optB88-vdW//rev-vdW-DF2 gives the Langmuir–Hinshelwood reaction PtCl₂(CO)₂* + SiI₃* → PtCl(CO)₂* + SiClI₃* on the Si termination of PtSi(011) (axis convention b < a < c) (remark: this method puts whole depositions too far uphill; a pose with a barely broken bond is lower; a bond is so stretched that an adsorbate may be little more than its pieces) a reaction energy (each species adsorbed separately) of 0.28 eV.
rev-vdW-DF2 predicts that the reaction CHC(O)O* + O* → CC(O)O* + OH* on Mo(110) (remark: not checked against measurements) has a reaction energy (each species adsorbed separately) of 0.85 eV.
optB88-vdW//rev-vdW-DF2 predicts that the reaction Rh(EtCp)* + O* → Rh* + cyclo[C(CH2CH3)(O)CHCHCHCH]* on Rh(211) (remark: this method puts whole depositions too far uphill) has a reaction energy (each species adsorbed separately) of 1.09 eV.
rev-vdW-DF2 predicts that the loss of one O atom from adsorbed CHCO to the Ru(0001) surface, leaving CHC* and O* (remark: not checked against measurements) has a reaction energy (each species adsorbed separately) of -0.84 eV.
rev-vdW-DF2 predicts that surface decomposition of C$_2$H$_4$* to CH$_2$CH* + H* on the Si termination of tetragonal-phase WSi$_2$(112) (remark: not checked against measurements) has a reaction energy (each species adsorbed separately) of 0.11 eV.
r2SCAN+rVV10//rev-vdW-DF2 predicts that *CH$_3$OH → *CH$_3$ + *OH on β-Mo$_2$N(001) (Mo/N-terminated) (remark: not checked against measurements) has a reaction energy (each species adsorbed separately) of -1.14 eV.
RPBE//rev-vdW-DF2 predicts that the loss of one H atom from adsorbed CH$_3$C(CH$_2$)NH to the Cu(111) surface, leaving CH$_3$C(CH$_2$)N* and H* (remark: not checked against measurements) has a reaction energy (each species adsorbed separately) of 0.72 eV.
rev-vdW-DF2 predicts that CNH(a) → CN(a) + H(a) on CoSi$_2$(110)-Co/Si (remark: not checked against measurements) has a reaction energy (each species adsorbed separately) of 0.12 eV.
HSE06-D3(BJ)//r2SCAN+rVV10 gives the reaction [CH3O3S]* + Hf(NMe2)4 → NMe2* + [CH3O3S]Hf(NMe2)3 (Hf(NMe2)4 = tetrakis(dimethylamido)hafnium) at a full inhibitor layer of methanesulfonic acid (bound by MeSO3H + OH* → CH3SO3* + H2O; 3.4 per nm²) on non-crystalline SiO$_2$ with 4.1 surface OH groups per square nanometer (1.45 nm² cell) (remark: not checked against measurements; one patch of a glass that a learned potential made; the separated products may be too high; the slab has a lower form) a reaction energy (from the separated reactants to the separated products) of -0.54 eV.
r2SCAN+rVV10//rev-vdW-DF2 predicts that the loss of one H atom from adsorbed CH$_3$NCH$_2$ to the W(110) surface, leaving CH$_3$NCH* and H* (remark: not checked against measurements) has a reaction energy (each species adsorbed separately) of -0.89 eV.
r2SCAN+rVV10 predicts that the etch step (*Si)2(*SiF)SiF + F2(g) → (*Si)2SiF2 + *SiF2 (F2 breaking the Si-Si dimer bond; biaxially strained by -2%) on F-terminated Si(100)-(2×1) (one F per dimer atom) (1.14 nm² cell) (remark: not checked against measurements) has a reaction energy (from the separated reactants to the product) of -8.41 eV.
optB88-vdW//r2SCAN+rVV10 predicts that the reaction O-H* + HfCp(NMe2)3 → O-Hf(C5H5)(NMe2)2* + HNMe2 (HfCp(NMe2)3 = (cyclopentadienyl)tris(dimethylamido)hafnium) at a full inhibitor layer of bis(dimethylamino)dimethylsilane (bound by SiMe2(NMe2)2 + H* → SiC4H12N* + C2H7N; 1.7 per nm²) on amorphous HfO2 with 6.7 OH per nm² (1.19 nm² cell) (remark: not checked against measurements; a product has no bond to the surface, and might desorb; a surface atom is drawn up, over an unknown barrier; one patch of a glass that a learned potential made) has a reaction energy (from the separated reactants to the adsorbed products) of -0.23 eV and a reaction energy (from the separated reactants to the separated products) of 0.13 eV.
optB88-vdW//r2SCAN+rVV10 predicts that the reaction O-H* + Ru(C6H6)(chd) → O-Ru(chd)(C6H6·H)* (Ru(C6H6)(chd) = (benzene)(1,3-cyclohexadiene)ruthenium) on amorphous MoO3 with 4.1 OH per nm² (a model of molybdenum's native oxide) (1.46 nm² cell) (remark: not checked against measurements; one patch of a glass that a learned potential made) has a reaction energy (from the separated reactants to the adsorbed products) of -1.41 eV.
rev-vdW-DF2 on r2SCAN+rVV10 geometries predicts that the reaction Si-N + NH3 → Si-NH2 + H-N of one molecule with one Si-N bond in Si$_3$N$_4$ (amorphous) (lowest found in a search over such bonds) (remark: the same calculation in r2SCAN+rVV10 missed its lab check on reaction energies; a learned potential made the glass; the attacked bond doesn't fully break) has a reaction energy (from the free gas and the empty glass, negative if favourable) of -0.18 eV.
r2SCAN+rVV10//rev-vdW-DF2 gives the loss of one O atom from adsorbed IrO$_2$ to the Ir(211) surface, leaving IrO* and O* (remark: this method puts whole depositions too far uphill) a reaction energy (each species adsorbed separately) of -0.86 eV.
optB88-vdW//rev-vdW-DF2 predicts that TiF$_4$(a) → TiF$_3$(a) + F(a) on the Si-terminated (111) face of TiSi$_2$, Strukturbericht C54 (remark: this method puts whole depositions too far uphill) has a reaction energy (each species adsorbed separately) of -0.18 eV.